DFT results

Nb1 O4 W1 (P-6m2, #187), point defect Sb<sub>Nb</sub>, 1 out of 4 / vdW-DF-cx / near-Fermi-level density of states (DOS, window half-width ≈ 0.4 eV): 0.263 states/eV per atom
anti-CdI2-type Ag<sub>2</sub>F, point defect H<sub>F</sub>, 25% H substitution / GGA-PBE (remark: doubtful) / near-Fermi-level density of states (DOS, window half-width ≈ 0.4 eV): 0.163 states/eV per atom
C4 Ti3 W1 (C2/m, #12) / GGA-PBEsol / near-Fermi-level density of states (DOS, window half-width ≈ 0.4 eV): 0.277 states/eV per atom
N2 Nb1 V1 (Pmm2, #25), point defect Ta<sub>V</sub>, 1 out of 8 / GGA-PBE / near-Fermi-level density of states (DOS, window half-width ≈ 0.4 eV): 0.176 states/eV per atom
Cu6 P5 Sr2 (I4/mmm, #139), point defect As<sub>P</sub> (site 3 of 3), 20% As substitution / GGA-PBE / near-Fermi-level density of states (DOS, window half-width ≈ 0.4 eV): 0.280 states/eV per atom
TiSnSe4, sheet / GGA-PBEsol / near-Fermi-level density of states (DOS, window half-width ≈ 0.4 eV): 0.290 states/eV per atom
B1 LaSe, point defect N<sub>Se</sub>, 1 out of 16 / DFT-LDA / near-Fermi-level density of states (DOS, window half-width ≈ 0.4 eV): 0.552 states/eV per atom
N6 Nb1 Ta5 (P-6, #174) / GGA-PBE / near-Fermi-level density of states (DOS, window half-width ≈ 0.4 eV): 0.108 states/eV per atom
C5 Hf4 Ti1 (R-3m, #166), point defect B<sub>C</sub> (site 3 of 3), 20% B substitution / r²SCAN / near-Fermi-level density of states (DOS, window half-width ≈ 0.4 eV): 0.174 states/eV per atom
P1 Ru1 Sc1 (P-62m, #189), point defect V<sub>Sc</sub>[0], 27 atoms per supercell / GGA-PBEsol / near-Fermi-level density of states (DOS, window half-width ≈ 0.4 eV): 0.361 states/eV per atom
Bi1 Ga1 In1 Sb1 (R3m, #160) / GGA-PBEsol (remark: doubtful) / near-Fermi-level density of states (DOS, window half-width ≈ 0.4 eV): 0.122 states/eV per atom
Ge1 Ir1 Pd1 (P31m, #157) / GGA-PBE / near-Fermi-level density of states (DOS, window half-width ≈ 0.4 eV): 0.689 states/eV per atom
Ga1 In2 Se1 Te2 (P3m1, #156), point defect Al<sub>Ga</sub>, 1 out of 4 / GGA-PBEsol / near-Fermi-level density of states (DOS, window half-width ≈ 0.4 eV): 0.395 states/eV per atom
Ag7In3 (P3m1) / r2SCAN+D3(BJ) / near-Fermi-level density of states (DOS, window half-width ≈ 0.4 eV): 0.309 states/eV per atom
Pb2TiTaO6 (P4/mmm), neutral Pb vacancy, 30-atom cell / r²SCAN / near-Fermi-level density of states (DOS, window half-width ≈ 0.4 eV): 0.150 states/eV per atom
C54 TiGe<sub>2</sub> (Fddd, #70) / GGA-PBEsol / near-Fermi-level density of states (DOS, window half-width ≈ 0.4 eV): 0.377 states/eV per atom
C1 Nb3 P2 (R32, #155), point defect As<sub>P</sub>, 1 out of 8 / GGA-PBEsol (remark: doubtful) / near-Fermi-level density of states (DOS, window half-width ≈ 0.4 eV): 0.605 states/eV per atom
Co1 Mn1 Sn2 (Fm-3m, #225), point defect Pb<sub>Sn</sub>, 25% Pb substitution / vdW-DF (remark: not the ground state) / near-Fermi-level density of states (DOS, window half-width ≈ 0.4 eV): 1.001 states/eV per atom / spin polarisation near the Fermi level: -49.44 % / total spin moment m<sub>s</sub> of the cell: 6.944 μB / largest local spin magnetic moment μ<sub>spin</sub>: 3.166 μB
WSiC2 (P3m1), neutral W-on-Si antisite (site 1 of 2), 32-atom cell / vdW-DF-C09 / near-Fermi-level density of states (DOS, window half-width ≈ 0.4 eV): 0.343 states/eV per atom
Fe2Ni (I4/mmm), under -2% of biaxial strain in the (001) plane / WC / near-Fermi-level density of states (DOS, window half-width ≈ 0.4 eV): 0.831 states/eV per atom / spin polarisation near the Fermi level: -18.82 % / largest local spin magnetic moment μ<sub>spin</sub>: 2.469 μB
C1 Ge1 Si1 Sn1 (Pm, #6), point defect V<sub>Si</sub>[0] (next to 4 Ge), 24 atoms per supercell / vdW-DF-cx / near-Fermi-level density of states (DOS, window half-width ≈ 0.4 eV): 0.146 states/eV per atom
Mn2 P2 Pt1 Ru1 (Pmn2<sub>1</sub>, #31) / r²SCAN / near-Fermi-level density of states (DOS, window half-width ≈ 0.4 eV): 0.328 states/eV per atom / spin polarisation near the Fermi level: -12.35 % / largest local spin magnetic moment μ<sub>spin</sub>: 3.387 μB
Cu1 H6 Na1 Zn2 (Fm-3m, #225) / GGA-PBEsol / near-Fermi-level density of states (DOS, window half-width ≈ 0.4 eV): 0.135 states/eV per atom
Al1 In2 P2 Sb1 (P-3m1, #164), point defect V<sub>In</sub>[0], 24 atoms per supercell / DFT-LDA / near-Fermi-level density of states (DOS, window half-width ≈ 0.4 eV): 0.393 states/eV per atom
Zr3Sn (Fm-3m), neutral Sn vacancy, 32-atom cell / r2SCAN+SOC / near-Fermi-level density of states (DOS, window half-width ≈ 0.4 eV): 1.240 states/eV per atom
NiAl2 (P-3m1), Zn substituting for Al, 1 in 18 / GGA-PBEsol / near-Fermi-level density of states (DOS, window half-width ≈ 0.4 eV): 0.441 states/eV per atom
Ag1 Bi2 Cu1 Li4 (R3m, #160), point defect V<sub>Cu</sub>[0], 32 atoms per supercell / vdW-DF2 / near-Fermi-level density of states (DOS, window half-width ≈ 0.4 eV): 0.105 states/eV per atom
Zr4CN3 (C2/m), S substituting for N (site 2 of 2), 16.7% S / DFT-LDA (remark: doubtful: the average over energy may be far from the value at the Fermi level itself, and can even change the other way) / near-Fermi-level density of states (DOS, window half-width ≈ 0.4 eV): 0.290 states/eV per atom
Hf1 Nb1 O4 (P-4m2, #115), point defect V<sub>Nb</sub>[0], 24 atoms per supercell / DFT-LDA / near-Fermi-level density of states (DOS, window half-width ≈ 0.4 eV): 0.249 states/eV per atom
Ag1 Cu3 Ta2 (P3m1, #156), point defect Ta<sub>Ag</sub>[0], 24 atoms per supercell / r²SCAN / near-Fermi-level density of states (DOS, window half-width ≈ 0.4 eV): 0.635 states/eV per atom
Mo1 Nb1 S4 (P-6m2, #187), point defect Mo<sub>i</sub>[0], 24 atoms per supercell / r²SCAN / near-Fermi-level density of states (DOS, window half-width ≈ 0.4 eV): 0.348 states/eV per atom
As3 Ba4 (I-43d, #220) / PBE+D3(BJ) / near-Fermi-level density of states (DOS, window half-width ≈ 0.4 eV): 0.650 states/eV per atom